crystal & case & theory & remark & net growth per cycle of ruthenium at a deposition temperature of 400 °C [atoms/nm²] \\
\hline
deposition of ruthenium on Ru(0001) by thermal ALD cycles of Ru(CH₂CHCH₂)₂(1,5-C8H12)/H₂ & doses: 10 Pa for 2 s then 100 Pa for 10 s, with 5 s purges, cod: 1,5-cyclooctadiene & a mean-field microkinetic model on r2SCAN+rVV10//rev-vdW-DF2 (worse than guessing on published processes) & this model missed its lab check; the model has no sink for the precursor's carbon, so any that stays limits growth; self-limited growth, with solid C favoured & 0.48 \\